Calculated properties

Task: estimate the one-shot HSE06 on r2SCAN+rVV10 orbitals and geometries result for bulk non-polar orthorhombic (Pbcn) Hf0.5Zr0.5O2 (remark: not checked against measurements).
Answer: relative energy with the bulk monoclinic (P21/c) phase set to zero 82.6 meV per cation

Q: What does r2SCAN on r2SCAN+rVV10 geometries give for bulk cubic (Fm-3m) ZrO2 (remark: not checked against measurements)?
A: The relative energy with the bulk monoclinic (P21/c) phase set to zero is 167.6 meV per cation.

Task: estimate the one-shot HSE06 on r2SCAN+rVV10 orbitals and geometries result for bulk non-polar orthorhombic (Pbcn) HfO2 (remark: not checked against measurements).
Answer: relative energy with the bulk monoclinic (P21/c) phase set to zero 65.4 meV per cation